Calculated properties

A C atom (in C4H10AlO3; bonded to 2 H, O and C) of the adsorbed product of the step O-AlEt2* + O3 → O-AlEt(OOOEt)* (earlier: AlEt3 monomer binds at O-H and loses Et as C2H6) on hydroxylated α-cristobalite SiO2(101) (single silanols, 4.9 OH/nm²) (coverage 0.61 per nm²) was studied in r2SCAN ΔSCF on r2SCAN+rVV10 geometries (remark: not checked against measurements; the product may have lower forms), where its C 1s XPS chemical shift vs. C bonded to 3 H and one C in gaseous triethylaluminium equals 1.03 eV, its initial-state component of the C 1s core-level binding energy shift, referenced to C bonded to 3 H and C in isolated gas-phase AlEt3 equals 1.83 eV and its screening-induced part of the C 1s core-level shift relative to the C bonded to 3 H and C in free Al(C2H5)3 molecules equals -0.80 eV.

Within PW6B95-D3(BJ)//ωB97X-D3(BJ), gas-phase NiCl2 + (CH3)3CNH2 ⟶ Ni((CH3)3CNH)Cl + HCl (remark: the same calculation in ωB97M-V missed its lab check on transition metals' reaction enthalpies) is found to have a molar reaction enthalpy ΔrH at T = 298 K of 57.5 kJ mol⁻¹.

The F_O-H_i associate in ferroelectric orthorhombic hafnium(IV) oxide (charge -1, spin 1/2, on the O site with 3 Hf at a mean 2.10 Å, about C1 symmetry, nucleus: O with 4 Hf at 2.10 to 2.24 Å, 3.93 Å from the atom with the most spin) was studied in HSE06 hybrid DFT (remark: this charge is never the stable one; the electron may be partly the host's own), where its ¹⁷O A_iso equals -12.4 MHz, its ¹⁷O anisotropic hfi parameter (A∥ − a)/2 equals -3.64 MHz, its nuclear quadrupole coupling constant of ¹⁷O equals -1.43 MHz, its EFG asymmetry parameter η equals 0.36, its Voronoi spin population of the atom equals 0.061 electrons and its atomic s spin population ρs (PAW sphere) equals 0.001 electrons.

the reaction Al(C2H5)* → Al* + C2H5* on Al/Cu-terminated θ-CuAl2(101) was studied in harmonic transition-state theory on r2SCAN+rVV10//rev-vdW-DF2 (remark: the same calculation in rev-vdW-DF2 missed its lab check on barriers), where its log10 of the forward rate constant in s⁻¹ at 200 °C equals 4.0, its log10 of the forward rate constant in s⁻¹ at 300 °C equals 5.4, its log10 of the forward rate constant in s⁻¹ at 400 °C equals 6.4 and its log10 kb (s⁻¹ per site, unit coverages) at 300 °C equals 5.5.

Within r2SCAN+rVV10, the etch step *GaF + HF(g) → *GaF-F + H (on 1 O), where F is shared with Ga (HF splitting its H-F bond; once the site has reacted with 1 HF) on bare β-Ga2O3(010) (1.37 nm² cell) (remark: a surface atom is also pulled from its site; the surface is metastable, as it has a lower form) is found to have a newly formed Ga–F bond distance in the product state of 1.92 Å.

Within r2SCAN+rVV10//rev-vdW-DF2, the reaction NiCp2(g) + 5 N2H4(g) → Ni(s) + 10 HCN(g) + 10 H2(g) (remark: this method missed its lab check, putting depositions too far uphill) is found to have an electronic energy change of the reaction, ΔE of 11.55 eV, a ΔrG at 200 °C, pi = 1 bar for every gas of -0.69 eV, a ΔrG at 300 °C, pi = 1 bar for every gas of -2.65 eV and a ΔrG at 400 °C, pi = 1 bar for every gas of -4.65 eV.

gaseous W(CO)4(PF3) (name: tetracarbonyl(trifluorophosphine)tungsten) was studied in G0W0@ωB97X-D3(BJ)//ωB97X-D3(BJ) (remark: not checked against measurements), where its vertical ionization energy from occupied level 7 (counted from the HOMO, degenerate levels as one) equals 15.5 eV, its vertical ionization energy from occupied level 8 (counted from the HOMO, degenerate levels as one) equals 15.8 eV, its vertical ionization energy from occupied level 9 (counted from the HOMO, degenerate levels as one) equals 16.0 eV, its vertical ionization energy from occupied level 10 (counted from the HOMO, degenerate levels as one) equals 16.0 eV, its vertical ionization energy from occupied level 11 (counted from the HOMO, degenerate levels as one) equals 16.1 eV and its vertical ionization energy from occupied level 12 (counted from the HOMO, degenerate levels as one) equals 16.5 eV.

An O atom (bonded to 2 Ga and 1 Zn; 3.72 Å from the defect) at an O vacancy holding two H (charge 0; as two H on metals; the missing O was bonded to 2 Ga and 2 Zn; nearest metals Zn at 1.7 Å, Ga at 2.0 Å, Ga at 2.2 Å, Zn at 2.4 Å and Zn at 3.5 Å) in amorphous Ga-Zn oxide (Ga:Zn = 2:1) was studied in HSE06 on r2SCAN geometries (remark: such values missed their lab check; a learned potential made the glass), where its ¹⁷O QCC (C_Q) equals 6.72 MHz.

Within G0W0@ωB97X-D3(BJ)//ωB97X-D3(BJ), gaseous Si(nPr)F2 (name: difluoro(propyl)silicon) (remark: not checked against measurements) is found to have a vertical ionization energy from occupied level 19 (counted from the HOMO, degenerate levels as one) of 37.5 eV.

Within PBE0-D3(BJ)/SMD//B3LYP-D4 with no outer waters, the aqueous complexation of [Hg(C2H3N3)(H2O)5]²⁺ by C2H3N3 yielding [Hg(C2H3N3)2(H2O)3]²⁺ + 2 H2O (ligand, in any protonation state: 1,2,4-triazole) (remark: the same calculation in ωB97M-V/SMD missed its lab check; the method's mean absolute error on like measurements is 10.0 log units; a structure keeps a stray imaginary mode) is found to have a log K for binding at 25 °C of 7.7.

Within binary-encounter-Bethe (BEB) theory on G0W0 levels//ωB97X-D3(BJ), gaseous Nb(vinyl)Cl4 (name: tetrachloro(vinyl)niobium) (remark: not checked against measurements) is found to have a total electron impact ionisation cross-section at 100 eV of 22.5 Å², a total electron impact ionisation cross-section at 200 eV of 17.5 Å², a total electron impact ionisation cross-section at 500 eV of 10.0 Å² and a total electron impact ionisation cross-section at 1000 eV of 6.03 Å².

An O atom (bonded to 2 In and 1 Ga at 1.84 to 2.09 Å) in non-crystalline In–Ga–Zn oxide with [In]:[Ga]:[Zn] = 4:1:1 (defect-free, quenched sample 7) was studied in r2SCAN meta-GGA (remark: such values missed their lab check; a learned potential made the glass), where its ¹⁷O QCC (C_Q) equals 5.60 MHz and its EFG asymmetry parameter η equals 0.12.

O_i near the Al2O3/Al0.25Ga0.75N(0001) interface (0.5 Å into the Al0.25Ga0.75N from interface 1, the Ga face, (0001), of Al0.25Ga0.75N against Al2O3, bonded to 1 Al + 3 Ga at charge +2, bonded to 1 Al + 2 Ga at charge -2) was studied in HISS (remark: one site in one model; includes a wider rearrangement of the stack; the defect moves or rebonds away from this site; the same calculation in HSE06 missed its lab check), where its ε(+2/+1) − E_VBM, Al0.25Ga0.75N equals 1.19 eV and its ε(+1/0) − E_VBM, Al0.25Ga0.75N equals 1.79 eV.

the aqueous oxidation of the Ge-Ge bond of GeH-Ge at a corner of a ten-atom cage cut from germanium and capped with H, as on a (111) face (a cluster model of germanium) by H2O2 (3 further explicit waters, etchant at 1 mol/L, one-step oxidation) was studied in ωB97M-V/C-PCM//B3LYP-D4 (remark: this method missed its lab check; probably too high, as this functional overestimates saddles with a long O-O bond), where its Gibbs energy of the transition state relative to the separated reactants (2 Ge-O bonds form, Ge-Ge breaks, O-O breaks and 4 H transfers, 25 °C) equals 179.2 kJ mol⁻¹.

Within r2SCAN meta-GGA, an O atom (bonded to 2 Ga and 1 Zn; 3.46 Å from the defect) at an O vacancy (charge +2; the missing O was bonded to 1 In, 1 Ga and 2 Zn; nearest metals Zn at 1.5 Å, Ga at 2.3 Å, In at 2.4 Å, Ga at 3.2 Å and Zn at 3.3 Å) in reduced-density amorphous InGaZnO4 (ρ = 5.53 g cm⁻³) (remark: such values missed their lab check; a learned potential made the glass) is found to have a ¹⁷O QCC (C_Q) of 5.00 MHz and an EFG asymmetry parameter η of 0.74.

N on O's site in rutile SnO2 (P42/mnm) (net spin 2 μB at charge +3 and 1 μB at charge +2) was studied in HISS (remark: it has rearranged away from the named sites; one charge is never the lowest (negative U)), where its generalized coordinate change ΔQ, charge states +3/+2 equals 3.54 amu^½ Å and its largest atomic displacement between the +3 and +2 charge states equals 0.31 Å.